Calculated properties

At the DFT (r2SCAN) level, pyrite-type rhodium dioxide shows a dip position in the reflection spectrum of 570 nm and a dip reflectance of 26 %. At the hybrid DFT (HSE06) level, EuGa2O4 (Ama2) shows a calculated lowest direct bandgap of 1.00 eV. At the r2SCAN+rVV10 level, Tl2CrUSe4 (P2/m) shows a N(E_F) including spin-orbit coupling of 0.36 per eV per atom. At the DFT (r2SCAN) level, MgTiRh (P4/nmm) shows an average net Bader charge per Mg atom of 1.42 e, an average net Bader charge per Ti atom of 0.98 e and an average net Bader charge per Rh atom of -2.39 e.